Computed values

| formula | symmetry | functional | remark | energy of mixing from TiMnS4 and VMnS4 in the C2/m structure [meV/atom] |
|---|---|---|---|---|
| Mn₂VTiS₈ | P-1 | BEEF-vdW | doubtful: it includes the strain energy of another functional's geometry | 4.532 |